Relaxed structures from a DFT study of the reaction O-H* + SiH2(NEt2)2 → O-SiH2(NEt2)* + HNEt2 (first ligand exchange) on hydroxylated bixbyite In2O3(111), with 3.4 bridging OH per nm²

They can include metastable forms and reference structures, such as a clean host or a free molecule. Learned potentials proposed many of the starting structures, and made any amorphous part.

A slab (C4H23In48NO78Si), relaxed in r2SCAN+rVV10 with the first 49 atoms held:
155
Lattice="14.3236 0 0 -7.1618 12.4046 0 0 0 30" pbc="T T F"
H 4.276 0.312 6.001
H 11.913 3.546 6
H 5.291 8.563 6
H 0.086 6.326 6.257
H -1.729 9.163 6.256
H 1.632 9.319 6.257
O 4.125 0.157 6.938
O 12.12 3.493 6.937
O 5.232 8.755 6.94
O -0.043 6.332 7.211
O 1.694 9.202 7.21
O -1.659 9.272 7.21
O 3.449 5.996 7.622
O -3.696 6.416 7.621
O 0.241 12.394 7.621
O 8.838 3.029 7.812
O 5.363 3.233 7.812
O 7.277 6.14 7.812
O 10.528 0.13 7.859
O 2.008 3.218 7.858
O 8.942 9.052 7.859
In -1.904 5.331 8.169
In 3.492 8.091 8.17
In -1.595 11.385 8.169
In 3.666 1.933 8.328
In 7.031 1.986 8.265
In 10.812 2.209 8.328
In 9.084 5.096 8.264
In 5.364 5.319 8.264
In 7 8.26 8.328
In -0.003 8.269 8.389
In 1.7 5.216 8.525
In -3.497 8.32 8.525
In 1.79 11.269 8.525
In 0.347 2.245 8.673
In -5.394 10.978 8.673
In 5.04 11.583 8.672
O 1.87 0.644 8.817
O 12.826 1.298 8.816
O 6.782 10.46 8.818
O -0.257 4.351 9.133
O 3.517 10.007 9.134
O -3.268 10.448 9.133
O 5.279 0.783 9.196
O 11.002 4.181 9.196
O 5.198 7.437 9.195
O -1.653 7.294 9.305
O 1.667 7.327 9.305
O -0.021 10.185 9.306
O 7.333 2.209 10.346
O 5.457 4.946 10.323
O 8.722 5.178 10.337
O 3.478 2.351 10.513
O 7.455 8.203 10.523
O 10.536 1.826 10.567
O 1.944 4.892 10.683
O -3.903 8.263 10.686
O 1.949 11.66 10.717
O 0.299 2.028 10.836
O -5.56 11.138 10.833
O 5.262 11.646 10.841
In 2.058 0.873 11.141
In 12.548 1.348 11.15
In 5.415 1.287 11.2
In 10.494 4.019 11.212
In 5.573 7.068 11.207
In 6.89 10.177 11.162
In 0.009 4.149 11.301
In -3.585 10.323 11.297
In 3.575 10.335 11.311
In 7.162 4.107 11.365
In 3.817 4.226 11.449
In 1.786 6.94 11.45
In 8.906 6.966 11.46
In -2.06 7.381 11.452
In 0.26 10.511 11.469
In 8.756 1.177 11.587
O -0.285 6.259 11.77
O 1.866 9.043 11.78
O -1.593 9.535 11.768
O -1.915 3.395 11.918
O 5.197 9.036 11.947
O -3.267 12.381 11.918
O 10.842 5.906 12.129
O 3.761 6.439 12.121
O 6.86 0.065 12.184
O 5.573 3.051 12.356
O 8.884 3.266 12.41
O 6.999 6.008 12.373
O 12.709 0.946 13.279
O 1.65 0.997 13.279
O 7.22 10.471 13.28
O -3.903 10.172 13.44
O 0.283 3.967 13.476
O 3.312 4.1 13.454
O 9.029 7.459 13.461
O 3.604 10.677 13.465
O 9.056 0.756 13.688
O 1.493 7.004 13.802
O -1.869 7.621 13.777
In 2.11 9.113 13.945
In -1.795 9.674 13.936
O 0.362 10.243 13.901
In -0.334 6.055 13.953
In -1.651 3.094 14.072
In 5.375 9.425 14.119
In -3.732 12.343 14.061
In -7.123 12.389 14.199
In 3.493 6.086 14.321
In 10.658 6.335 14.326
In 7.156 0.064 14.405
In 10.967 0.2 14.408
In 5.185 3.221 14.423
In 7.283 6.283 14.446
In 8.752 9.282 14.438
In 1.892 2.945 14.462
In 8.955 2.958 14.505
O -1.899 11.586 14.745
O -1.976 5.085 14.786
O 3.781 8.166 14.771
O 6.985 2.208 14.865
O 10.934 2.333 14.904
O 8.958 5.053 14.912
O 5.448 5.275 14.889
O 3.667 1.842 15.017
O 6.923 8.29 15.027
O 5.612 11.369 15.322
O 0.055 1.942 15.386
O -5.447 11.412 15.373
O 2.176 4.799 15.692
O -4.08 8.145 15.68
H 5.339 11.372 16.247
H -0.088 1.954 16.339
H -5.385 11.542 16.325
O 3.097 11.973 16.289
H 0.937 10.22 16.485
H 2.346 4.775 16.637
H -4.232 7.994 16.617
H 4.706 0.245 16.717
H 9.059 1.841 16.783
H -0.781 10.447 16.769
N 0.372 12.193 16.829
Si 9.193 0.392 17.131
C 0.213 10.743 17.115
H 6.681 1.649 17.199
C 6.617 0.653 17.64
C 5.162 0.227 17.704
H -2.129 11.639 18.137
H 4.631 0.939 18.34
H 9.444 0.329 18.597
C 0.412 10.323 18.565
H 7.01 0.719 18.665
H 0.219 9.252 18.655
H 1.431 10.507 18.904
H -0.269 10.84 19.241

A slab (C4H23In48NO78Si), relaxed in r2SCAN+rVV10 with the first 49 atoms held:
155
Lattice="14.3236 0 0 -7.1618 12.4046 0 0 0 30" pbc="T T F"
H 4.276 0.312 6.001
H 11.913 3.546 6
H 5.291 8.563 6
H 0.086 6.326 6.257
H -1.729 9.163 6.256
H 1.632 9.319 6.257
O 4.125 0.157 6.938
O 12.12 3.493 6.937
O 5.232 8.755 6.94
O -0.043 6.332 7.211
O 1.694 9.202 7.21
O -1.659 9.272 7.21
O 3.449 5.996 7.622
O -3.696 6.416 7.621
O 0.241 12.394 7.621
O 8.838 3.029 7.812
O 5.363 3.233 7.812
O 7.277 6.14 7.812
O 10.528 0.13 7.859
O 2.008 3.218 7.858
O 8.942 9.052 7.859
In -1.904 5.331 8.169
In 3.492 8.091 8.17
In -1.595 11.385 8.169
In 3.666 1.933 8.328
In 7.031 1.986 8.265
In 10.812 2.209 8.328
In 9.084 5.096 8.264
In 5.364 5.319 8.264
In 7 8.26 8.328
In -0.003 8.269 8.389
In 1.7 5.216 8.525
In -3.497 8.32 8.525
In 1.79 11.269 8.525
In 0.347 2.245 8.673
In -5.394 10.978 8.673
In 5.04 11.583 8.672
O 1.87 0.644 8.817
O 12.826 1.298 8.816
O 6.782 10.46 8.818
O -0.257 4.351 9.133
O 3.517 10.007 9.134
O -3.268 10.448 9.133
O 5.279 0.783 9.196
O 11.002 4.181 9.196
O 5.198 7.437 9.195
O -1.653 7.294 9.305
O 1.667 7.327 9.305
O -0.021 10.185 9.306
O 7.339 2.201 10.347
O 5.452 4.939 10.321
O 8.724 5.18 10.337
O 3.477 2.341 10.525
O 7.449 8.197 10.52
O 10.535 1.842 10.563
O 1.952 4.89 10.675
O -3.909 8.26 10.685
O 1.954 11.652 10.712
O 0.29 2.031 10.842
O -5.557 11.141 10.822
O 5.261 11.655 10.856
In 2.044 0.868 11.161
In 5.42 1.269 11.21
In 12.536 1.357 11.15
In 10.493 4.034 11.202
In 5.565 7.085 11.218
In 6.891 10.172 11.169
In 7.153 4.107 11.345
In 0.019 4.162 11.283
In -3.595 10.324 11.298
In 3.572 10.318 11.32
In 1.794 6.933 11.447
In -2.061 7.386 11.447
In 3.821 4.217 11.451
In 8.897 6.969 11.462
In 0.27 10.492 11.47
In 8.776 1.164 11.583
O -0.283 6.269 11.766
O 1.857 9.02 11.775
O -1.6 9.534 11.758
O -1.912 3.427 11.907
O -3.278 12.382 11.936
O 5.195 9.05 11.975
O 10.846 5.908 12.132
O 3.764 6.417 12.118
O 6.901 0.067 12.195
O 5.6 3.029 12.374
O 8.884 3.272 12.396
O 6.991 6.002 12.369
O 7.294 10.432 13.244
O 1.581 0.962 13.305
O 12.604 1.06 13.307
O 0.326 3.996 13.448
O -3.9 10.146 13.44
O 3.324 4.074 13.454
O 9.027 7.428 13.47
O 3.487 10.654 13.454
O 9.142 0.83 13.715
O 1.502 6.985 13.816
O -1.868 7.614 13.786
In -0.333 6.067 13.944
In -1.807 9.68 13.924
O 0.348 10.221 13.866
In -1.566 3.108 14.025
In 2.107 9.072 13.966
In -3.778 12.32 14.081
In 5.389 9.487 14.191
In 7.112 12.334 14.227
In 3.517 6.066 14.323
In 10.659 6.322 14.319
In 5.168 3.176 14.432
In 7.271 6.281 14.445
In 8.75 9.264 14.441
In 0.038 12.4 14.402
In 11.011 0.076 14.491
In 1.887 2.93 14.463
In 8.828 2.949 14.453
O 3.819 8.132 14.742
O -1.91 11.612 14.697
O -1.968 5.052 14.776
O 6.959 2.116 14.926
O 8.945 5.011 14.915
O 5.467 5.222 14.896
O 3.639 1.822 15.029
O 6.935 8.272 15.041
O 10.913 2.485 15.077
O 5.542 11.386 15.216
O 0.007 2.001 15.378
O -5.449 11.38 15.383
O 2.193 4.777 15.695
O -4.071 8.101 15.688
H 10.996 2.635 16.027
H 2.19 9.985 16.214
H -0.121 1.996 16.333
H -5.419 11.489 16.339
O 10.085 0.083 16.367
H -0.224 9.711 16.371
H 2.392 4.737 16.635
H -4.259 7.935 16.616
H 5.278 0.917 16.674
H -1.555 10.772 16.801
N 0.335 11.674 16.789
Si 2.069 11.297 16.959
C -0.535 10.498 17.067
H 7.738 1.286 17.257
C 7.164 0.445 17.649
C 5.692 0.811 17.677
H 5.095 0.073 18.217
H 5.578 1.767 18.192
H 2.362 11.025 18.39
C -0.484 9.956 18.491
H -1.199 9.136 18.581
H 7.517 0.261 18.674
H 0.501 9.571 18.755
H -0.758 10.714 19.225
